Simulation summary

orthorhombic GaAlN₂ in Pna2₁, #33 by r2SCAN+rVV10 -> formation energy -1.2 eV/atom
monoclinic lanthanum tantalate in P2₁/c, #14 by DFT-r2SCAN -> formation energy -3.5 eV/atom
hexagonal ZnO (zinc oxide) in P6₃mc, #186, temperature: 300 by Boltzmann equation in PET-MAD, on a structure that the potential relaxed and DFT didn't -> share of the lattice thermal conductivity that is tunnelling between modes at 300 K by the Boltzmann equation in a learned potential 0.67 %, share of the heat-carrying phonons' scattering that is by four-phonon collisions at 300 K by the Boltzmann equation in a learned potential 12.0 %, free path beyond which half of the heat is carried at 300 K by the Boltzmann equation in a learned potential 90.4 nm, lattice thermal conductivity along a at 300 K by the Boltzmann equation in a learned potential 42.81 W/(m K), lattice thermal conductivity along b at 300 K by the Boltzmann equation in a learned potential 42.81 W/(m K), lattice thermal conductivity along c at 300 K by the Boltzmann equation in a learned potential 38.45 W/(m K); vs lab value: ZnO (wurtzite, P63mc): thermal conductivity = 60 W/(m K) (in the basal plane), thermal conductivity = 69 W/(m K) (along c)
zeta-vanadium(V) oxide by r2SCAN+rVV10 -> shear modulus 40 GPa, Young's modulus 101 GPa
trigonal Ge₂Si₂IBr in P3m1, #156, temperature: 300, bands: hse06, carriers: electrons, doping: 19 by strained cells' stresses (r2SCAN+rVV10) -> longitudinal modulus, as AMSET was given it 65 GPa
orthorhombic Ca₂Ga₂O₅ in Pnma, #62 by DFT-HSE06 -> net magnetic moment 0.0 μB/atom
Ba3AlN3 in P21/c by DFT-r2SCAN -> formation energy -0.9 eV/atom
hexagonal CaHf₃B₈ in P6/mmm, #191 by DFT (LDA) -> shear modulus 214 GPa, Young's modulus 488 GPa
monoclinic Ag₂MgPtS₄ in C2/m, #12, temperature: 300 by Boltzmann equation in PET-MAD, on a structure that the potential relaxed and DFT didn't -> mean lattice thermal conductivity at 300 K by the Boltzmann equation in a learned potential 6.43 W/(m K), lattice thermal conductivity in its best direction at 300 K by the Boltzmann equation in a learned potential 7.96 W/(m K), lattice thermal conductivity in its worst direction at 300 K by the Boltzmann equation in a learned potential 3.63 W/(m K), ratio of the best direction's lattice thermal conductivity to the worst's at 300 K by the Boltzmann equation in a learned potential 2.19, mean lattice thermal conductivity with one isotope of each element at 300 K by the Boltzmann equation in a learned potential 6.50 W/(m K), mean width of the phonons, as a share of their frequency, at 300 K by the Boltzmann equation in a learned potential 2.28 %
Dy2O3 in P-3m1 by DFT-r2SCAN -> density 9.21 g/cm³, energy above competing phases 44 meV/atom; vs lab value: Dy2O3 (Ia-3): density = 8 g/cm³
rhombohedral HfTaMo₂C₄ in R3̄m, #166 by DFT-r2SCAN -> density 11.30 g/cm³, energy above competing phases 149 meV/atom, cohesive energy 7.40 eV/atom, states at Fermi level 0.30 per eV per atom
LiBiSe2 in P3m1 by r2SCAN+rVV10 -> net magnetic moment 0.0 μB/atom